First-principles data

## Fe3Al2Si4 (Cmcm)
GGA-PBE results
crystal density: 4.93 g/cm^3
energy relative to competing phases: 8 meV/atom
cohesive energy per atom: 4.85 eV/atom
electronic density of states at the Fermi level N(EF): 0.22 per eV per atom

## lithium metaborate (LiBO2) (Pmc2_1)
GGA-PBE results
crystal density: 2.80 g/cm^3
energy relative to competing phases: 80 meV/atom
cohesive energy per atom: 5.83 eV/atom
experiment: LiBO2 (P21/c): density = 2.18 g/cm³

## manganese(III) chloride (MnCl3) (R-3c)
r2SCAN+U results
crystal density: 3.01 g/cm^3
energy relative to competing phases: 83 meV/atom
electronic density of states at the Fermi level N(EF): 0.26 per eV per atom

## pyrite-type platinum diantimonide
r²SCAN results
crystal density: 10.59 g/cm^3
energy relative to competing phases: -183 meV/atom
cohesive energy per atom: 4.12 eV/atom
experiment: density = 10.964 g/cm³ (300 K)

## MoS2Cl3 (Immm)
GGA-PBE results
crystal density: 2.89 g/cm^3
energy relative to competing phases: 63 meV/atom
cohesive energy per atom: 3.45 eV/atom

## AlB6 (Pm-3m)
GGA-PBE results
crystal density: 2.14 g/cm^3
energy relative to competing phases: 351 meV/atom
cohesive energy per atom: 5.52 eV/atom
electronic density of states at the Fermi level N(EF): 0.40 per eV per atom

## PtI3Cl (I-4)
r2SCAN+rVV10 results
crystal density: 6.25 g/cm^3
energy relative to competing phases: 139 meV/atom
cohesive energy per atom: 2.53 eV/atom

## MgV3O6 (R3)
r2SCAN+rVV10 results
crystal density: 4.63 g/cm^3
cohesive energy per atom: 6.14 eV/atom
electronic density of states at the Fermi level N(EF): 0.601 per eV per atom